Calculated properties

Formula & Space group & Theory & Remark & Result \\
\hline
spinel Sn2SiN4 & - & MACE-MPA-0 (machine-learned potential) & - & shear modulus (Hill average) 122.6 GPa; Young's modulus (Hill average) 304.3 GPa; elastic constant C11 342.9 GPa; elastic constant C12 122.7 GPa; elastic constant C44 131.7 GPa; Poisson's ratio (Hill average) 0.241 \\
Hg2BiBr & P3m1, No. 156 & MACE-MPA-0 (machine-learned potential) & - & formation energy -0.13 eV per atom \\
Pd4Al3Ga & R3 & r²SCAN & - & density of states within about 0.2 eV of the Fermi level 0.234 states/eV per atom \\
PbGeSTe & R3m, No. 160 & rSCAN & doubtful & hole mass (harmonic mean over directions) 0.548 m_e \\